InCu$_{3}$Au$_{2}$ (P$\bar{6}$2m) by PBEsol -> volume 15.0 Å³/atom